## KNaUSiO₆ (P4₂/m)
r2SCAN results
bulk modulus K: 73 GPa

## GdTi₁₆Ge₁₅O₄₇N (P1)
r²SCAN+U+rVV10 results
bulk modulus K: 56 GPa

## scandium titanium silicide (Sc₂Ti₃Si₄) (P4₁2₁2)
r2SCAN results
bulk modulus K: 129 GPa

## actinium oxide (AcO) (Fm3̄m)
r2SCAN results
bulk modulus K: 109 GPa

## Li₅BeVSiO₈ (P4̄2m)
r2SCAN results
bulk modulus K: 103 GPa

## lithium manganese oxide (Li₅Mn₁₁O₂₄) (C2/m)
r²SCAN+U results
bulk modulus K: 86 GPa

## calcium cobalt vanadium nitride (Ca₆CoVN₆) (R3)
r2SCAN results
bulk modulus K: 89 GPa

## GaTa2Te2 (C2/m)
r2SCAN results
bulk modulus K: 30 GPa

## Sr₅Pt₂Zn₅ intermetallic (C2/m)
r2SCAN results
bulk modulus K: 35 GPa

## iridium palladium gold antimonide (IrPd₈Au₃Sb₁₂) (P3̄1m)
r2SCAN results
bulk modulus K: 112 GPa

## scandium indium aluminum oxide (ScInAl₂O₆) (Pna2₁)
r2SCAN results
bulk modulus K: 166 GPa

## RuZnSn (Cmcm)
r2SCAN results
bulk modulus K: 150 GPa